Within r²SCAN, the (0001) surface of Al13Fe3 (space group R3c, No. 161) (without spin polarization) is found to have a surface energy of 1.5 J/m^2. Within r²SCAN+rVV10, the (103) surface of BeMgTe2 (space group I-42d, No. 122) is found to have a surface energy of 0.6 J/m^2. The (110) surface of ThO2 (thorium(IV) oxide) (space group Fm-3m, No. 225) was studied in r²SCAN+rVV10, where its surface energy equals 1.5 J/m^2. The (40-1) surface of Pd4AuB (space group C2/m) was studied in r²SCAN, where its surface energy equals 1.6 J/m^2. The (221) surface of L12 Pt3Mn was studied in r²SCAN, where its surface energy equals 2.0 J/m^2. The (100) surface of pyrite-type palladium diantimonide was studied in r²SCAN, where its surface energy equals 0.6 J/m^2. The (100) surface of Ta2Ni9Cu (space group P4/mmm) was studied in r²SCAN, where its surface energy equals 2.6 J/m^2. The (061) surface of Al2Mn3B2 (space group Cmmm, No. 65) was studied in r²SCAN, where its surface energy equals 1.7 J/m^2.